- Mo2SiY (Cmcm): r2SCAN formation energy -0.3 eV per atom
- Sc3ZrH4S2 (P3m1): PBEsol formation energy -1.2 eV per atom
- IrSi2 (P4/mmm): r2SCAN+rVV10 formation energy -0.1 eV per atom
- La4NdRu4As2P2O6 (I4/mmm): r2SCAN formation energy -2.4 eV per atom
- Zr2TaNb6Pb (P4/mmm): PBEsol formation energy 0.0 eV per atom
- Cd2Cs2Te3 (P4_12_12): r2SCAN+rVV10 formation energy -0.9 eV per atom
- Ge3SiSn8 (P-4): r2SCAN formation energy 0.1 eV per atom
- Zn2GeSiAs4 (I-42m): r2SCAN+rVV10 formation energy -0.2 eV per atom